First-principles data

Task: estimate the HSE06 hybrid DFT result for MnRhS4 (space group P21/c).
Answer: theoretical lowest direct bandgap 0.91 eV, theoretical E_gap with SO coupling 0.70 eV and theoretical SOC-corrected minimum direct gap 0.90 eV